Computed values

HSE06 run on orthorhombic SnRh₂ (Pnma), (110) face, 10.0 Å film (remark: doubtful: it includes the strain energy of another functional's geometry) finished: E_surf = 1.78 J m⁻²
r²SCAN run on Zr4AuGaN2 (P-6m2), (11-20) surface, 6.5 Å film finished: E_surf = 1.76 J m⁻²
BEEF-vdW run on monoclinic Y₅CaSe₆ (C2/m), (010) face, 12.1 Å film (remark: doubtful: it includes the strain energy of another functional's geometry) finished: E_surf = 0.92 J m⁻²
r²SCAN run on orthorhombic FeLaSi₂ (Cmcm), (100) face, 10.3 Å film finished: E_surf = 1.28 J m⁻²
optB88-vdW run on monoclinic Al₅TaTi₄ (P2/m), (110) face, 10.3 Å film (remark: doubtful: it includes the strain energy of another functional's geometry) finished: E_surf = 2.11 J m⁻²
r²SCAN run on MgInBr3 (Pnma), (010) surface, 7.8 Å film finished: E_surf = 0.18 J m⁻²
HISS run on orthorhombic W₃Ta (Immm), (010) face, 4.5 Å film (remark: doubtful: it includes the strain energy of another functional's geometry) finished: E_surf = 3.70 J m⁻²
HISS run on tetragonal CoIr₈ (I4/mmm), (100) face, 4.0 Å film (remark: doubtful: it includes the strain energy of another functional's geometry) finished: E_surf = 2.73 J m⁻²
r²SCAN run on tetragonal ordered Mg₀.₅Zn₀.₅Sc (P4mm), (110) face, 8.9 Å film finished: E_surf = 1.10 J m⁻²
WC run on tetragonal SnHf₈ (I4/mmm), (101) face, 7.8 Å film (remark: doubtful: it includes the strain energy of another functional's geometry) finished: E_surf = 2.04 J m⁻²
PBEsol run on tetragonal Al₂Co₂Ti (I4mm), (100) face, 11.2 Å film finished: E_surf = 2.79 J m⁻²
r2SCAN+SOC run on LaCN2F (Cmcm), (100) surface, 3.8 Å film (remark: doubtful: it includes the strain energy of another functional's geometry) finished: E_surf = 0.48 J m⁻²
LDA run on tetragonal ordered Ta₀.₂Nb₀.₈ (I4/m), (001) face, 9.8 Å film (remark: doubtful: it includes the strain energy of another functional's geometry) finished: E_surf = 2.68 J m⁻²
vdW-DF-cx run on tetragonal Ga₄Ir₅Ru (P4/mmm), (110) face, 8.0 Å film (remark: doubtful: it includes the strain energy of another functional's geometry) finished: E_surf = 2.23 J m⁻²
OFR2 run on tetragonal ZnPt₂ScSr (I4̄m2), (100) face, 10.4 Å film (remark: doubtful: it includes the strain energy of another functional's geometry) finished: E_surf = 1.13 J m⁻²
PBEsol run on hexagonal InZrSc (P6₃/mmc), (101̄0) face, 13.0 Å film finished: E_surf = 1.52 J m⁻²
HSE06 run on tetragonal Mo₄Nb₅ (I4/mmm), (100) face, 14.4 Å film (remark: doubtful: it includes the strain energy of another functional's geometry) finished: E_surf = 3.55 J m⁻²
r²SCAN run on LaFeCoB2 (I-4m2), (100) surface, 7.3 Å film finished: E_surf = 2.38 J m⁻²
r²SCAN run on trigonal Cu₂Ni₇ (P3̄1m), (112̄0) face, 8.5 Å film finished: E_surf = 2.34 J m⁻²
r2SCAN+SOC run on trigonal Mo₂W₃Nb₄ (P3̄m1), (101̄0) face, 15.6 Å film (remark: doubtful: it includes the strain energy of another functional's geometry) finished: E_surf = 3.23 J m⁻²
r²SCAN run on monoclinic WSb₂S (C2/m), (110) face, 12.5 Å film finished: E_surf = 0.87 J m⁻²
PBEsol run on In2Ga2S5Se (C2), (100) surface, 18.6 Å film (remark: doubtful: two programs disagree under PBEsol) finished: E_surf = 0.24 J m⁻²
PBEsol run on tetragonal Ag₄NiSc₅ (P4/mmm), (110) face, 4.6 Å film finished: E_surf = 1.23 J m⁻²
SevenNet-l3i5 (machine-learned potential) run on tetragonal Rb₂TeO₂F₄ (I4/m), (101) face, 15.3 Å film finished: E_surf = 0.11 J m⁻²
PBEsol run on tetragonal Pd₄Nb (I4/m), (100) face, 12.5 Å film finished: E_surf = 2.30 J m⁻²
HSE12 run on trigonal ordered Mg₀.₅Zn₀.₅S (P3m1), (112̄0) face, 5.8 Å film (remark: doubtful: it includes the strain energy of another functional's geometry) finished: E_surf = 0.53 J m⁻²
LDA run on tetragonal Zn₂SiO₄ (zinc orthosilicate) (I4̄2m), (100) face, 7.1 Å film (remark: doubtful: it includes the strain energy of another functional's geometry) finished: E_surf = 1.05 J m⁻²
EAM (force field) run on monoclinic Cu₂Ag₃Co (C2/m), (110) face, 10.3 Å film finished: E_surf = 1.40 J m⁻²
HSE06 run on hexagonal CuAu₅ (P6̄2m), (101̄0) face, 8.5 Å film (remark: doubtful: it includes the strain energy of another functional's geometry) finished: E_surf = 1.04 J m⁻²
r²SCAN run on CsKZnSn (Ama2), (010) surface, 12.3 Å film finished: E_surf = 0.41 J m⁻²
LDA run on rhombohedral InSbSe₂ (R3̄m), (112̄0) face, 18.7 Å film (remark: doubtful: it includes the strain energy of another functional's geometry) finished: E_surf = 0.50 J m⁻²
PET-OMAD-S (machine-learned potential) run on orthorhombic AlAgZr (Cmcm), (010) face, 8.0 Å film finished: E_surf = 1.54 J m⁻²